{"compound": "SiOCH, modeled as methylated amorphous SiO2 with 2.8 Si-CH3 and 1.4 OH per nm²", "system": "pyrrole adsorbed, A = 1.45 nm² per cell", "method": "r2SCAN+rVV10", "remark": "one patch of a glass that a learned potential made; the slab may have a lower form", "closest approach of the molecule's H to any surface O atom [Å]": 2.13, "adsorbate net charge from Bader analysis [e]": 0.03}